At the SevenNet-l3i5 (machine-learned potential) level, RuGe2 (I4/mcm) shows a volume per atom of 15.8 Å³/atom. At the r2SCAN level, trigonal AlIn3N3Sb (P3m1) shows a volume per atom of 18.3 Å³/atom. According to PET-OMAD-S (machine-learned potential), monoclinic HfK2PbTe4 (P2/m) (at 2 gigapascals) has a volume per atom of 31.9 Å³/atom. At the PET-MAD-S 1.6 (machine-learned potential) level, cubic AlAu2Mg (Fm-3m) shows a volume per atom of 16.6 Å³/atom.